1. α-Al2O3 (R-3c), vacancy–Mg defect pair (V_Al–Mg_Al), charge -1, spin 1/2, about C1 symmetry, nucleus: Al with 6 O at 1.85 to 1.96 Å, 3.98 Å from the atom with the most spin: HSE06 (remark: the ground state is unsure; the isotropic part lacks core polarization) smallest-magnitude principal component of A(²⁷Al) 3.37 MHz, intermediate-magnitude principal value of the ²⁷Al hyperfine tensor 3.47 MHz, largest-magnitude principal value of the ²⁷Al hyperfine tensor 9.21 MHz
2. AlN, As replacing N (As_N), charge +3, spin 1/2, about C1 symmetry, nucleus: Al with 3 N at 1.82 to 1.85 Å and 1 As at 2.51 Å, 2.51 Å from the atom with the most spin: HSE06 (remark: the isotropic part lacks core polarization) smallest-magnitude principal component of A(²⁷Al) 9.33 MHz, intermediate-magnitude principal value of the ²⁷Al hyperfine tensor -9.70 MHz, largest-magnitude principal value of the ²⁷Al hyperfine tensor -10.1 MHz